- LaSb3 (Pm-3m): r2SCAN+rVV10 electric field gradient (EFG) V_zz at lanthanum nuclei 0.00 ×10²¹ V/m², electric field gradient (EFG) V_zz at antimony nuclei 29.5 ×10²¹ V/m², asymmetry parameter of the electric field gradient at Sb 0.00, unsigned quadrupole coupling constant (QCC) of Sb 388 MHz, highest Sb NQR frequency 116 MHz
- Ca4LaO(BO3)3 (Cm): r2SCAN meta-GGA electric field gradient (EFG) V_zz at lanthanum nuclei 12.6 ×10²¹ V/m², asymmetry parameter of the electric field gradient at La 0.84, unsigned quadrupole coupling constant (QCC) of La 62.8 MHz, highest La NQR frequency 12.4 MHz
- Ca2Ni4PtAs3 (P-4m2): r2SCAN meta-GGA electric field gradient (EFG) V_zz at calcium nuclei -0.66 ×10²¹ V/m², asymmetry parameter of the electric field gradient at Ca 0.56, unsigned quadrupole coupling constant (QCC) of Ca 0.649 MHz, highest Ca NQR frequency 0.134 MHz
- Nd2Ta2O7Cl2 (C2/m): r2SCAN meta-GGA electric field gradient (EFG) V_zz at tantalum nuclei 15.8 ×10²¹ V/m², asymmetry parameter of the electric field gradient at Ta 0.16, unsigned quadrupole coupling constant (QCC) of Ta 1213 MHz, highest Ta NQR frequency 259 MHz, electric field gradient (EFG) V_zz at chlorine nuclei 3.40 ×10²¹ V/m², asymmetry parameter of the electric field gradient at Cl 0.83
- CsPb(CO3)F (P-6m2): r2SCAN meta-GGA electric field gradient (EFG) V_zz at carbon nuclei 3.07 ×10²¹ V/m², asymmetry parameter of the electric field gradient at C 0.00, electric field gradient (EFG) V_zz at oxygen nuclei 10.8 ×10²¹ V/m², asymmetry parameter of the electric field gradient at O 0.66, unsigned quadrupole coupling constant (QCC) of O 6.71 MHz, highest O NQR frequency 1.88 MHz
- SO2 (Aea2): r2SCAN+rVV10 electric field gradient (EFG) V_zz at sulfur nuclei -16.7 ×10²¹ V/m², asymmetry parameter of the electric field gradient at S 0.67, unsigned quadrupole coupling constant (QCC) of S 28.0 MHz, highest S NQR frequency 15.0 MHz, electric field gradient (EFG) V_zz at oxygen nuclei -11.0 ×10²¹ V/m², asymmetry parameter of the electric field gradient at O 0.10
- SrIr2P2 (P3_221): r2SCAN meta-GGA electric field gradient (EFG) V_zz at strontium nuclei -3.13 ×10²¹ V/m², asymmetry parameter of the electric field gradient at Sr 0.95, unsigned quadrupole coupling constant (QCC) of Sr 23.1 MHz, highest Sr NQR frequency 3.55 MHz, electric field gradient (EFG) V_zz at phosphorus nuclei -2.66 ×10²¹ V/m², asymmetry parameter of the electric field gradient at P 0.30
- LaAg5 (P6/mmm): r2SCAN meta-GGA electric field gradient (EFG) V_zz at lanthanum nuclei -1.52 ×10²¹ V/m², asymmetry parameter of the electric field gradient at La 0.00, unsigned quadrupole coupling constant (QCC) of La 7.57 MHz, highest La NQR frequency 1.62 MHz
- Li2PbSiSe4 (Cm): r2SCAN meta-GGA electric field gradient (EFG) V_zz at silicon nuclei 0.36 ×10²¹ V/m², asymmetry parameter of the electric field gradient at Si 0.20
- ThPb (I4_1/amd): r2SCAN meta-GGA electric field gradient (EFG) V_zz at thorium nuclei 16.4 ×10²¹ V/m², asymmetry parameter of the electric field gradient at Th 0.00, unsigned quadrupole coupling constant (QCC) of Th 1237 MHz, highest Th NQR frequency 371 MHz, electric field gradient (EFG) V_zz at lead nuclei 43.7 ×10²¹ V/m², asymmetry parameter of the electric field gradient at Pb 0.00
- Fe3Sn2S2 (R-3m): r2SCAN meta-GGA electric field gradient (EFG) V_zz at iron nuclei 6.03 ×10²¹ V/m², asymmetry parameter of the electric field gradient at Fe 0.45, electric field gradient (EFG) V_zz at sulfur nuclei 0.34 ×10²¹ V/m², asymmetry parameter of the electric field gradient at S 0.00, unsigned quadrupole coupling constant (QCC) of S 0.568 MHz, highest S NQR frequency 0.284 MHz
- La3HfP5 (P63/mcm): r2SCAN meta-GGA electric field gradient (EFG) V_zz at lanthanum nuclei 8.24 ×10²¹ V/m², asymmetry parameter of the electric field gradient at La 0.67, unsigned quadrupole coupling constant (QCC) of La 41.1 MHz, highest La NQR frequency 8.38 MHz, electric field gradient (EFG) V_zz at hafnium nuclei -11.0 ×10²¹ V/m², asymmetry parameter of the electric field gradient at Hf 0.00
- SrMgNi4 (F-43m): r2SCAN meta-GGA electric field gradient (EFG) V_zz at strontium nuclei 0.00 ×10²¹ V/m², electric field gradient (EFG) V_zz at magnesium nuclei 0.00 ×10²¹ V/m², electric field gradient (EFG) V_zz at nickel nuclei -1.34 ×10²¹ V/m², asymmetry parameter of the electric field gradient at Ni 0.00, unsigned quadrupole coupling constant (QCC) of Ni 5.26 MHz, highest Ni NQR frequency 2.63 MHz
- TiMnGa5 (P4/mmm): r2SCAN meta-GGA electric field gradient (EFG) V_zz at titanium nuclei -0.38 ×10²¹ V/m², asymmetry parameter of the electric field gradient at Ti 0.00, unsigned quadrupole coupling constant (QCC) of Ti 2.28 MHz, highest Ti NQR frequency 0.488 MHz, electric field gradient (EFG) V_zz at manganese nuclei -0.91 ×10²¹ V/m², asymmetry parameter of the electric field gradient at Mn 0.00
- cubic Laves phase LaMg2: r2SCAN meta-GGA electric field gradient (EFG) V_zz at lanthanum nuclei 0.00 ×10²¹ V/m², electric field gradient (EFG) V_zz at magnesium nuclei 0.73 ×10²¹ V/m², asymmetry parameter of the electric field gradient at Mg 0.00, unsigned quadrupole coupling constant (QCC) of Mg 3.53 MHz, highest Mg NQR frequency 1.06 MHz
- Rb2NaNbSe4 (Fddd): r2SCAN+rVV10 electric field gradient (EFG) V_zz at rubidium nuclei 2.67 ×10²¹ V/m², asymmetry parameter of the electric field gradient at Rb 0.88, unsigned quadrupole coupling constant (QCC) of Rb 8.63 MHz, highest Rb NQR frequency 4.84 MHz, electric field gradient (EFG) V_zz at sodium nuclei -1.08 ×10²¹ V/m², asymmetry parameter of the electric field gradient at Na 0.10